GaP in F-43m, perfect screw dislocation, Burgers vector 1/2⟨110⟩, line along ⟨110⟩, core structure: glide set, reconstructed with a double period, dipole array with cores 19 Å apart by dielectric-dependent r2SCAN hybrid on r2SCAN geometries (remark: the same calculation in r2SCAN missed its lab check; the lowest core is split in two, so its energy depends on the cell) => ΔE_core per unit dislocation length, referenced to the core configuration most stable in r2SCAN 0.014 eV/Å
aluminum arsenide in F-43m, undissociated screw dislocation, Burgers vector 1/2⟨110⟩, line along ⟨110⟩, core structure: glide set, reconstructed with a double period, dipole array with cores 20 Å apart by dielectric-dependent r2SCAN hybrid on r2SCAN geometries (remark: the same calculation in r2SCAN missed its lab check) => ΔE_core per unit dislocation length, referenced to the core configuration most stable in r2SCAN 0.033 eV/Å
boron phosphide in F-43m, Shockley partial of 90° character, Burgers vector 1/6⟨112⟩, line along ⟨110⟩, glide plane (111), core structure: glide set, with the single-period reconstruction, dipole array with cores 16 Å apart by DFT-r2SCAN (remark: this method missed its lab check; the cell has little or no gap, so it may not be converged) => average excess core energy per unit length of the B and P cores over the most stable r2SCAN structure 0.093 eV/Å
GaSb in F-43m, perfect screw dislocation, Burgers vector 1/2⟨110⟩, line along ⟨110⟩, core structure: glide set, reconstructed with a double period, dipole array with cores 21 Å apart by HSE06 on r2SCAN geometries (remark: the same calculation in r2SCAN missed its lab check; the lowest core is split in two, so its energy depends on the cell) => ΔE_core per unit dislocation length, referenced to the core configuration most stable in r2SCAN 0.049 eV/Å
boron nitride in F-43m, Shockley partial of 30° character, Burgers vector 1/6⟨112⟩, line along ⟨110⟩, glide plane (111), core structure: shuffle set, without the glide set's core column, dipole array with cores 12 Å apart by HSE06 on r2SCAN geometries (remark: the same calculation in r2SCAN missed its lab check) => average excess core energy per unit length of the B and N cores over the most stable r2SCAN structure 0.981 eV/Å
BAs in F-43m, perfect screw dislocation, Burgers vector 1/2⟨110⟩, line along ⟨110⟩, core structure: shuffle set, in the middle of a six-membered ring, dipole array with cores 17 Å apart by HSE06 on r2SCAN geometries (remark: the same calculation in r2SCAN missed its lab check; the lowest core is split in two, so its energy depends on the cell) => ΔE_core per unit dislocation length, referenced to the core configuration most stable in r2SCAN 0.374 eV/Å
AlN in P63mc, threading screw (c-type) dislocation, Burgers vector [0001], line along [0001], core structure: double 6 ring, with bonds between like atoms, dipole array with cores 19 Å apart by HSE06 on r2SCAN geometries (remark: the same calculation in r2SCAN missed its lab check) => ΔE_core per unit dislocation length, referenced to the core configuration most stable in r2SCAN 0.242 eV/Å
zinc(II) selenide in F-43m, 60° perfect dislocation, Burgers vector 1/2⟨110⟩, line along ⟨110⟩, glide plane (111), core structure: glide set, with a 5/7 ring and a single period, dipole array with cores 20 Å apart by dielectric-dependent r2SCAN hybrid on r2SCAN geometries (remark: the same calculation in r2SCAN missed its lab check; depends a little on where the elastic correction puts the line; the structures' cores lie at unlike spacings) => average excess core energy per unit length of the Se and Zn cores over the most stable r2SCAN structure 0.139 eV/Å
indium(III) arsenide in F-43m, Shockley partial of 90° character, Burgers vector 1/6⟨112⟩, line along ⟨110⟩, glide plane (111), core structure: glide set, with the single-period reconstruction, dipole array with cores 21 Å apart by LAK on r2SCAN geometries (remark: the same calculation in r2SCAN missed its lab check; a filled level lies in the conduction band, which a lone core would probably empty) => average excess core energy per unit length of the As and In cores over the most stable r2SCAN structure 0.024 eV/Å
germanium in Fd-3m, 60° perfect dislocation, Burgers vector 1/2⟨110⟩, line along ⟨110⟩, glide plane (111), core structure: glide set, with a 5/7 ring and a single period, dipole array with cores 20 Å apart by DFT-r2SCAN (remark: this method missed its lab check; the cell has little or no gap, so it may not be converged; depends a little on where the elastic correction puts the line; the structures' cores lie at unlike spacings) => ΔE_core per unit dislocation length, referenced to the core configuration most stable in r2SCAN 0.085 eV/Å
indium(III) nitride in P63mc, threading dislocation with b = 1/3⟨11-23⟩ (mixed type), Burgers vector 1/3⟨11-23⟩, line along [0001], glide plane (1-100), core structure: 5/7 ring, dipole array with cores 21 Å apart by HSE06 on r2SCAN geometries (remark: the same calculation in r2SCAN missed its lab check; the cell has little or no gap, so it may not be converged; an electronic state is unsure; the lowest core is split in two, so its energy depends on the cell; the structures' cores lie at unlike spacings) => ΔE_core per unit dislocation length, referenced to the core configuration most stable in r2SCAN 0.221 eV/Å
silicon carbide in F-43m, undissociated screw dislocation, Burgers vector 1/2⟨110⟩, line along ⟨110⟩, core structure: shuffle set, in the middle of a six-membered ring, dipole array with cores 15 Å apart by HSE06 on r2SCAN geometries (remark: the same calculation in r2SCAN missed its lab check; the lowest core is split in two, so its energy depends on the cell) => ΔE_core per unit dislocation length, referenced to the core configuration most stable in r2SCAN 0.246 eV/Å